First-principles data

crystal & symmetry & theory & theoretical least direct gap [eV] & theoretical band gap with spin-orbit coupling [eV] & theoretical least direct gap with spin-orbit coupling [eV] \\
\hline
rhombohedral CaPtO$_3$ & R$\bar{3}$, rhombohedral & hybrid DFT (HSE06) & 3.46 & 3.42 & 3.45 \\